Calculated properties

Q: What does PET-OMAD-S (machine-learned potential) give for orthorhombic La₂Y₂Hf₃ (space group Amm2)?
A: The highest zone-centre vibration of the computed cell is 137.4 cm⁻¹ and the energy of mixing from Y4Hf3 and La4Hf3 in the I4/mmm structure is 54.63 meV/atom.

Task: estimate the GGA-PBEsol result for ScGaIn2N4 (space group Pm).
Answer: highest zone-centre vibration of the computed cell 625.6 cm⁻¹

Task: estimate the PET-OMat-S (machine-learned potential) result for cubic PuSb (space group Fm-3m).
Answer: highest zone-centre vibration of the computed cell 139.2 cm⁻¹

Q: What does MACE-MPA-0 (machine-learned potential) give for Ba3SrLa2O6 (space group C2)?
A: The highest zone-centre vibration of the computed cell is 282.0 cm⁻¹ and the energy of mixing from Ba2LaO3 and Sr2LaO3 in the Immm structure is 1.892 meV/atom.